Calculated properties

With DFT-PBE, we obtain for the (010) facet of Sb<sub>2</sub>SeTe<sub>2</sub> (Cm) (t<sub>film</sub> = 8.4 Å) an ionization energy of 4.9 eV.

Calculations on the (0001) surface of alpha-quartz GeO2 (P3221) (9.6 Å film) with DFT-r2SCAN yield an ionization energy of 8.7 eV.

Calculations on a neutral Hf vacancy in a sheet of HfS2 (36-atom cell) with revPBE yield an ionization energy of 6.4 eV.

Calculations on the (001) facet of rutile HfO<sub>2</sub> (t<sub>film</sub> = 9.6 Å) with rVV10 yield an ionization energy of 6.2 eV.

With DFT-PBEsol, we obtain for the (001) facet of ordered Hf<sub>0.5</sub>Ti<sub>0.5</sub>O<sub>2</sub> (P2<sub>1</sub>) (t<sub>film</sub> = 5.0 Å) an ionization energy of 4.6 eV.

As measured, ZnO (P63mc) has an ionisation energy of 8 eV (approximate). Calculations on the (001) surface of rock-salt ZnO (Fm-3m) (6.4 Å film) with vdW-DF-cx yield an ionization energy of 4.9 eV.

With DFT-PBEsol, we obtain for the (001) facet of tetragonal γ-AlLiO<sub>2</sub> (t<sub>film</sub> = 7.8 Å) an ionization energy of 6.3 eV.

Calculations on a two-dimensional structure of Mo<sub>2</sub>Se<sub>3</sub>Te<sub>3</sub>W with DFT-PBE (remark: doubtful) yield an ionization energy of 5.4 eV.

Calculations on the (11-20) facet of AlAsGaSb (R3m) (t<sub>film</sub> = 10.6 Å) with DFT-PBE yield an ionization energy of 4.8 eV.

With rSCAN, we obtain for the (110) facet of zinc-blende Si<sub>0.5</sub>Ge<sub>0.5</sub> (7.8 Å film with H-terminated surfaces) an ionization energy of 4.8 eV.

Calculations on the (100) facet of In<sub>3</sub>P<sub>2</sub>Sb (I-4m2) (t<sub>film</sub> = 4.4 Å) with r2SCAN+D3(BJ) yield an ionization energy of 4.9 eV.

Experiment gives AgBr (Fm-3m) an ionisation energy of 6 eV (photoemission threshold). With DFT-PBE, we obtain for the (001) facet of bromargyrite (AgBr) (t<sub>film</sub> = 11.7 Å) an ionization energy of 5.5 eV.

With HSE03, we obtain for the (0001) facet of Mg<sub>2</sub>Sb<sub>2</sub>Yb (P-3m1) (t<sub>film</sub> = 14.8 Å) (remark: 4f levels left out) an ionization energy of 4.1 eV.

With DFT (LDA), we obtain for the (100) facet of CN<sub>4</sub>Si<sub>2</sub> (Aea2) (t<sub>film</sub> = 13.8 Å) an ionization energy of 6.8 eV.

Calculations on the (10-10) surface of InAlO3 (P63/mmc) (11.3 Å film) with PBE+D3 yield an ionization energy of 5.5 eV.

With r2SCAN+rVV10, we obtain for the (100) facet of KLaO<sub>4</sub>Ti (P4/nmm) (t<sub>film</sub> = 9.5 Å) an ionization energy of 4.7 eV.

Experiment gives GaSe (phase not stated) an ionisation energy of 5.4 eV. With r2SCAN+D3(BJ), we obtain for a sheet of γ-GaSe (R3m) (2 layers) an ionization energy of 5.8 eV.

With DFT (LDA), we obtain for the (100) facet of BrClTi (P4/nmm) (t<sub>film</sub> = 11.0 Å) an ionization energy of 4.1 eV.

Calculations on the (110) surface of HfSiO4 (I41/amd) (4.7 Å film) with HSE06@PBE yield an ionization energy of 9.1 eV.

Calculations on the (100) facet of BiCl<sub>2</sub>CuS (Cmcm) (t<sub>film</sub> = 8.0 Å) with PBEsol+D3 yield an ionization energy of 5.5 eV.

With HSE03, we obtain for a sheet of HfS3 an ionization energy of 6.4 eV.

With DFT-PBEsol, we obtain for the (10-10) facet of ordered Hg<sub>0.5</sub>Cd<sub>0.5</sub>S (P6<sub>3</sub>mc) (t<sub>film</sub> = 10.8 Å) an ionization energy of 5.6 eV.

With SCAN, we obtain for a two-dimensional structure of GaInSeTe (R3m) (layer count 4) (remark: doubtful) an ionization energy of 5.4 eV.

Calculations on a two-dimensional structure of PtSe<sub>8</sub>Sn<sub>3</sub> (C2/m) (layer count 1) with vdW-DF-cx yield an ionization energy of 5.9 eV.

Calculations on the (11-20) facet of ordered Ga<sub>0.5</sub>Al<sub>0.5</sub>N (P3m1) (t<sub>film</sub> = 7.9 Å) with DFT-PBE yield an ionization energy of 5.7 eV.

With optB88-vdW, we obtain for the (100) surface of Ge4Si (C2/m) (17.4 Å film, hydrogen-capped) an ionization energy of 4.2 eV.

With PBE+D3(BJ), we obtain for a sheet of 2H-WSSe (P63mc) (2 layers) (remark: doubtful) an ionization energy of 5.6 eV.

Measurements on In2O3 (Ia-3) find an ionisation energy of 8.15 eV. With DFT-r2SCAN, we obtain for the (0001) facet of corundum-type In<sub>2</sub>O<sub>3</sub> (R-3c) (t<sub>film</sub> = 14.8 Å) an ionization energy of 6.4 eV.

Experimentally, INa (Fm-3m) has an ionisation energy of 7.3 eV (photoemission threshold). Calculations on the (110) facet of INa (Fm-3m) (t<sub>film</sub> = 9.0 Å) with DFT-PBEsol yield an ionization energy of 5.7 eV.

With revPBE+D3(BJ), we obtain for the (11-20) facet of As<sub>2</sub>GaIn<sub>4</sub>Sb<sub>3</sub> (R3m) (t<sub>film</sub> = 6.8 Å) an ionization energy of 4.7 eV.

Calculations on a two-dimensional structure of O<sub>3</sub>Pb<sub>4</sub>S with RPBE yield an ionization energy of 3.7 eV.

With PBEsol+D3(BJ), we obtain for a two-dimensional structure of In<sub>8</sub>SSe<sub>5</sub>Te<sub>2</sub> (Pm) (layer count 1) an ionization energy of 5.9 eV.